Computed values

With transition-state theory on ωB97M-V//r2SCAN+rVV10, we obtain for (benzene)(1,3-cyclohexadiene)ruthenium adsorbed on a full inhibitor layer of bis(dimethylamino)dimethylsilane (bound by SiMe2(NMe2)2 + H* → SiC4H12N* + C2H7N; 2.1 per nm²) on a-SiO₂ with a surface OH coverage of 4.1 per nm² (1.45 nm² supercell) (remark: not checked against measurements; one patch of a glass that a learned potential made; the slab has a lower form; with estimated vibrations) an Arrhenius activation energy of molecular desorption at 250 °C of 0.83 eV, a decadic logarithm of the molecular desorption rate constant in s⁻¹ at 150 °C of 8.0, a decadic logarithm of the molecular desorption rate constant in s⁻¹ at 250 °C of 10.0 and a decadic logarithm of the molecular desorption rate constant in s⁻¹ at 350 °C of 11.2.